Simulation summary

When AgSn2 (space group Fm-3m) is calculated with GGA-PBEsol, the bulk modulus B is 67 GPa.

When trigonal In3GaTe2Se2 (space group P3m1) (+0.5% axial strain in the [1-100] direction) is calculated with DFT-LDA, the E_strain is 0.134 meV/atom and the σ (uniaxial, tension positive) is 0.258 GPa.

We ran GGA-PBE on VNbC2 (space group P-6m2) (at 15 GPa) and found that its DOS within ~0.2 eV of E_F is 0.759 states/eV per atom, its average v_F is 3.001 10⁵ m/s, its near-E_F spin polarization is 2.08 % and its maximum local spin moment is 0.444 μB.

We ran PW91 on GePb6C (space group Pm) and found that its DOS within ~0.2 eV of E_F is 0.454 states/eV per atom.

We ran GGA-PBEsol on tetragonal ordered Sc0.75Ga0.25N (space group P4/mmm) (remark: doubtful: the gap is so narrow that the bands may be crossed or inverted) and found that its calculated minimum direct band gap is 0.118 eV.

We ran GGA-PBE on rhombohedral BaGeF6 (space group R-3m) ((0001) plane strained biaxially by +2.4%, remaining dimensions unchanged) and found that its average nearest-neighbor distance is 1.974 Å, its shortest F–neighbor distance in the first coordination shell is 1.840 Å and its largest F–ligand distance in the first coordination shell is 1.840 Å.

When tetragonal Li4PbSe2I2 (space group P4/mmm) (+3.6% strain along [100], no Poisson relaxation) is calculated with HSE06@PBE, the calculated VBM–CBM gap is 1.31 eV.

We ran GGA-PBEsol on hexagonal Cs3AgS (space group P63/mmc) and found that its cell volume per atom is 51.6 A^3/atom.

When Co3Ni2Si10 (space group Immm) is calculated with GGA-PBE, the largest Ni–ligand distance in the first coordination shell is 2.378 Å.

When orthorhombic Rb2TaNbO6 (space group Pmm2) is calculated with SevenNet-l3i5 (machine-learned potential), the cell volume per atom is 17.3 A^3/atom.

We ran r²SCAN on In5P4As (space group R3m) (+4.5% shear strain between [0001] and [1-100]) and found that its CBM effective mass is 0.06 m₀.

When TiPdSi2 (space group P21/m) is calculated with DFT-LDA, the DOS within ~0.2 eV of E_F is 0.337 states/eV per atom.